DFT results

HSE06 predicts that a (100)-oriented surface of MgCuZn2Se4 (I-42m) (14.0 Å slab) (remark: doubtful: it includes the strain energy of another functional's geometry) has a specific surface energy of 0.26 J m⁻².

PET-MAD-S 1.6+D3(BJ) (machine-learned potential) gives P(Te) in AgGaSeTe (I2_12_12_1) (1-in-8 replacement) a substitution energy E_sub of 0.56 eV.